First-principles data

| Formula | Symmetry | Theory | Remark | E_f [eV per atom] |
|---|---|---|---|---|
| KLiMnCl6 (potassium lithium manganese chloride) | P312 | PBEsol | - | -1.39 |
| C8H5ClN2O6 | P-1 | r2SCAN+D3(BJ) | - | -0.26 |
| PtV2Ge4 (platinum vanadium germanide) | R-3m | LDA | doubtful: it includes the strain energy of another functional's geometry | -0.11 |
| intermetallic Ag5CoAl4 | P4/mmm | PET-OMat-S (machine-learned potential) | - | 0.08 |
| YGaN2 (yttrium gallium nitride) | P-3m1 | LDA | doubtful: it includes the strain energy of another functional's geometry | -1.08 |
| intermetallic Sc2Rh4ZnPb | R-3m | PET-OMat-S (machine-learned potential) | - | -0.69 |
| CdPbAs2 (cadmium lead arsenide) | Ama2 | HSE06 | doubtful: it includes the strain energy of another functional's geometry | -0.03 |
| TiZrNbN2 (titanium zirconium niobium nitride) | R3m | RPA@r2SCAN | - | -1.37 |
| CdZn6Se7 | R3m | optB88-vdW | doubtful: it includes the strain energy of another functional's geometry | -0.69 |
| Nb2Sn3S10 (niobium tin sulfide) | C2/m | r2SCAN+D3(BJ) | - | -0.81 |
| intermetallic TaCo3Al2 | P4/mmm | MS2 | doubtful: it includes the strain energy of another functional's geometry | -0.48 |
| Ga5N2PSb2 | R3m | PET-MAD-S 1.6 (machine-learned potential) | - | -0.01 |